r2SCAN run on HfO2 (Pca21), Ti migration by the vacancy mechanism, path: the lowest for long-range travel along one line, on Hf's site, paired with a vacancy of Hf, charge -4 (remark: a rival form or path lies close; not checked against measurements) finished: activation volume for migration (positive when the barrier increases with pressure) = -4.0 Å3, strain derivative of the migration barrier for biaxial strain in the (001) plane (tensile positive) = 115 meV/%, change in migration barrier per unit tensile strain, uniaxial stress along [100] = 14 meV/%